First-principles data

## Ca3Cu2O4Cl2 (space group I4/mmm)
DFT-r2SCAN results
spin polarisation of the current along its most favourable direction: 0.0 %
largest altermagnetic band splitting: 0.00 eV
mean altermagnetic spin-splitting energy ⟨ΔE⟩: 0.000 eV